Al4Se3STe2 [Cm, #8] / MS0 / average electron effective mass: 0.44 m_e